First-principles data

| Compound | Symmetry | Theory | Result |
|---|---|---|---|
| NaPdZn | P4/mmm | r2SCAN meta-GGA | magnetic moment 0.0 μB/atom |
| GaLiMn2 | F-43m | r2SCAN meta-GGA | shear modulus 52 GPa; Young's modulus 124 GPa |
| CrLi2N6Ti3 | Pm | r2SCAN meta-GGA | formation energy -1.3 eV/atom |
| GeRaTe4Tl2 | P-421c | r2SCAN meta-GGA | shear modulus 9 GPa; Young's modulus 25 GPa |